DFT results

Ni3Si (space group Pm-3m), vacancy-mediated yttrium diffusion, substituting for Ni, as a complex with a vacant Ni site
functional: PBEsol on r2SCAN geometries
remark: not checked against measurements
solute–vacancy binding enthalpy at 0 K (positive when the pair is bound): 1.44 eV

HfN (space group Fm-3m), vacancy-mediated potassium diffusion, substituting for Hf, as a complex with a vacant Hf site
functional: r2SCAN
remark: not checked against measurements
solute–vacancy binding enthalpy at 0 K (positive when the pair is bound): 0.00 eV

VN (space group P-6m2), vacancy-mediated chromium diffusion, substituting for V, as a complex with a vacant V site
functional: PBEsol on r2SCAN geometries
remark: not checked against measurements
solute–vacancy binding enthalpy at 0 K (positive when the pair is bound): 0.04 eV

Ti2CN (space group I41/amd), vacancy-mediated tantalum diffusion, ordered alloy, substitutional on the Ti site, paired with a Ti vacancy
functional: RPBE on r2SCAN geometries
remark: not checked against measurements
solute–vacancy binding enthalpy at 0 K (positive when the pair is bound): 0.24 eV

MoN (space group Pnma), vacancy-mediated potassium diffusion, substituting for Mo, with an Mo vacancy partner, cell setting b < c < a
functional: PBEsol on r2SCAN geometries
remark: not checked against measurements; the perfect host can distort, which makes this less sure; a structure wasn't relaxed in its final electronic state
solute–vacancy binding enthalpy at 0 K (positive when the pair is bound): 0.64 eV

Mo2C (space group Pbcn), Rh migration by the vacancy mechanism, on Mo's site, paired with a vacancy of Mo, axes a < c < b
functional: r2SCAN
remark: not checked against measurements
solute–vacancy binding enthalpy at 0 K (positive when the pair is bound): 0.46 eV

Mo3Si (space group Pm-3n), vacancy-mediated yttrium diffusion, substituting for Mo, as a complex with a vacant Mo site
functional: RPBE on r2SCAN geometries
remark: not checked against measurements
solute–vacancy binding enthalpy at 0 K (positive when the pair is bound): 1.75 eV

AlTa2C (space group P63/mmc), vacancy-mediated gold diffusion, substituting for Al, as a complex with a vacant Al site
functional: RPBE on r2SCAN geometries
remark: not checked against measurements
solute–vacancy binding enthalpy at 0 K (positive when the pair is bound): -0.09 eV

OsAl (space group Pm-3m), V migration by the vacancy mechanism, on Al's site, paired with a vacancy of Al
functional: RPBE on r2SCAN geometries
remark: not checked against measurements; a lower, disordered structure isn't counted; in the lowest pair an atom of Os has filled the Al vacancy and left its own site empty
solute–vacancy binding enthalpy at 0 K (positive when the pair is bound): -0.01 eV

TaB2 (space group P6/mmm), vacancy-mediated zirconium diffusion, substituting for Ta, as a complex with a vacant Ta site
functional: optB86b-vdW on r2SCAN geometries
remark: not checked against measurements
solute–vacancy binding enthalpy at 0 K (positive when the pair is bound): 0.00 eV

ZrB2 (space group P6/mmm), vacancy-mediated rhodium diffusion, substituting for Zr, as a complex with a vacant Zr site
functional: r2SCAN
remark: not checked against measurements; may not be converged with the cell's size
solute–vacancy binding enthalpy at 0 K (positive when the pair is bound): 0.33 eV

AlRh (space group Pm-3m), vacancy-mediated magnesium diffusion, substituting for Rh, as a complex with a vacant Rh site
functional: PBEsol on r2SCAN geometries
remark: not checked against measurements
solute–vacancy binding enthalpy at 0 K (positive when the pair is bound): 0.20 eV

WC (space group P-6m2), Sb migration by the vacancy mechanism, on C's site, paired with a vacancy of C
functional: PBEsol on r2SCAN geometries
remark: not checked against measurements
solute–vacancy binding enthalpy at 0 K (positive when the pair is bound): 0.22 eV

ZrC (space group Fm-3m), vacancy-mediated cobalt diffusion, substituting for Zr, as a complex with a vacant Zr site
functional: r2SCAN
remark: not checked against measurements
solute–vacancy binding enthalpy at 0 K (positive when the pair is bound): 2.48 eV

Ni2Si (space group Pnma), vacancy-mediated scandium diffusion, substitutional on the Ni site, paired with a Ni vacancy, b < a < c setting
functional: PBEsol on r2SCAN geometries
remark: not checked against measurements
solute–vacancy binding enthalpy at 0 K (positive when the pair is bound): 0.42 eV

TiSi2 (space group Cmcm), vacancy-mediated silver diffusion, substituting for Si, with an Si vacancy partner, cell setting a < c < b
functional: optB86b-vdW on r2SCAN geometries
remark: not checked against measurements
solute–vacancy binding enthalpy at 0 K (positive when the pair is bound): -0.16 eV

NiSi2 (space group Fm-3m), vacancy-mediated antimony diffusion, substituting for Si, as a complex with a vacant Si site
functional: RPBE on r2SCAN geometries
remark: not checked against measurements
solute–vacancy binding enthalpy at 0 K (positive when the pair is bound): 0.69 eV

TaN (space group P-62m), vacancy-mediated vanadium diffusion, substituting for Ta, as a complex with a vacant Ta site
functional: RPBE on r2SCAN geometries
remark: not checked against measurements; may not be converged with the cell's size
solute–vacancy binding enthalpy at 0 K (positive when the pair is bound): -0.01 eV

Ni2Al3 (space group P-3m1), Fe migration by the vacancy mechanism, on Al's site, paired with a vacancy of Al
functional: RPBE on r2SCAN geometries
remark: not checked against measurements
solute–vacancy binding enthalpy at 0 K (positive when the pair is bound): 0.02 eV

W2C (space group P-31m), vacancy-mediated manganese diffusion, substituting for W, as a complex with a vacant W site
functional: RPBE on r2SCAN geometries
remark: not checked against measurements
solute–vacancy binding enthalpy at 0 K (positive when the pair is bound): 0.11 eV

NbSi2 (space group P6222), vacancy-mediated silver diffusion, substituting for Nb, as a complex with a vacant Nb site
functional: RPBE on r2SCAN geometries
remark: not checked against measurements
solute–vacancy binding enthalpy at 0 K (positive when the pair is bound): 0.15 eV

V2N (space group P-31m), vacancy-mediated rhodium diffusion, substituting for V, as a complex with a vacant V site
functional: PBEsol on r2SCAN geometries
remark: not checked against measurements
solute–vacancy binding enthalpy at 0 K (positive when the pair is bound): 0.46 eV

AlTi2N (space group P63/mmc), vacancy-mediated lithium diffusion, substituting for Al, as a complex with a vacant Al site
functional: RPBE on r2SCAN geometries
remark: not checked against measurements
solute–vacancy binding enthalpy at 0 K (positive when the pair is bound): -0.07 eV

NbN (space group P-6m2), vacancy-mediated manganese diffusion, substituting for Nb, as a complex with a vacant Nb site
functional: PBEsol on r2SCAN geometries
remark: not checked against measurements
solute–vacancy binding enthalpy at 0 K (positive when the pair is bound): 0.07 eV